r²SCAN predicts that a (001)-oriented surface of tetragonal intermetallic YZrGa (I4/mmm) has an adsorption energy of O by r2SCAN of -1.99 eV. r²SCAN gives a (100)-oriented surface of triclinic niobium nickel silicide (Nb48NiSi15) (P1) (spin-restricted) a surface energy of 2.54 J/m2. r²SCAN predicts that SrSiN2 (P21/c) has a depth of the self-trapped hole's level of 0.68 eV and a hole self-trapping energy of 0.05 eV. r²SCAN predicts that monoclinic intermetallic Fe2Pt3Al (C2/m) has an energy of formation of -0.59 eV/atom. r²SCAN gives CaLa3Pt2 (Pmc21) a net moment of 0.00 μB/atom. r²SCAN gives the (10-12) surface of Ce5Si3 (P63/mcm) a work function of 3.04 eV. HSE gives rhombohedral lutetium aluminum oxide (Lu3AlO6) (R-3) a calculated least direct gap of 6.31 eV. r²SCAN predicts that La2Pd3Au4 (Cmcm) has a density of 12.83 g/cm³, an energy above competing phases of -7 meV/atom, a cohesive energy of 4.54 eV/atom and a states at Fermi level of 0.38 per eV per atom. r2SCAN+rVV10 gives tetragonal sodium silver chloride (Na4AgCl5) (I4/m) a bulk modulus of 33 GPa. r2SCAN+U predicts that a (01-15)-oriented surface of rhombohedral copper iron oxide (CuFeO3) (R-3) has a surface energy of 1.35 J/m2. r2SCAN+rVV10 gives orthorhombic lithium lanthanum germanide (LiLa2Ge3) (Fmmm) a shear modulus of 51 GPa and a Young's modulus of 124 GPa. full matrix elements in PBEsol, on HSE06's bands predicts that rhombohedral aluminum carbide (carriers: electrons) has an electron mobility from full matrix elements of 290 cm²/(V s). HSE gives tetragonal silver mercury indium selenide (AgHg2InSe4) (I-42m) a calculated band gap of 0.34 eV. r²SCAN predicts that hexagonal intermetallic ScMgAl (P63/mmc) has an energy of formation of -0.28 eV/atom. r2SCANh gives orthorhombic Ag2GeSeS2 (Cmc21) a volume of 23.5 Å³/atom. r2SCANh predicts that cubic zinc indium vanadium oxide (Zn7In16VO32) (P-43m) has a density of 6.69 g/cm³ and an energy above competing phases of 56 meV/atom.